Simulation summary

At the HSE06 level, C3Ta2V (space group P4/nmm, tetragonal) shows a density of states within about 0.4 eV of the Fermi level of 0.305 states/eV per atom, a shear modulus (Hill average) of 235.8 GPa, a Young's modulus (Hill average) of 572.9 GPa, an elastic constant C11 of 669.3 GPa, an elastic constant C12 of 240.8 GPa and an elastic constant C13 of 129.2 GPa.
At the PBEsol level, CuAl2-type NiZr2 shows a density of states within about 0.4 eV of the Fermi level of 1.105 states/eV per atom.